[DFT (PBEsol)] Ba₂CaCdSr (P4/mmm, #123): lowest optical-branch frequency at the BZ center (negative for an imaginary mode) = 13.70 cm⁻¹
[HISS] ordered Ba₀.₂₅Sr₀.₇₅O (Pm3̄m, #221), +2% biaxial strain in the (001) plane, other dimensions held (remark: without LO-TO splitting): highest optical phonon frequency at Γ = 318 cm⁻¹
[PET-OMAD-S (machine-learned potential)] Ta3In (P4/mmm), +2.4% uniaxial strain along [001], other dimensions held: strain-induced change in total energy = 6.881 meV per atom, uniaxial stress (tension positive) = 4.739 GPa
[r2SCAN+rVV10] Co₄NbNi (F4̄3m, #216): ΔE_f = 0.0 eV per atom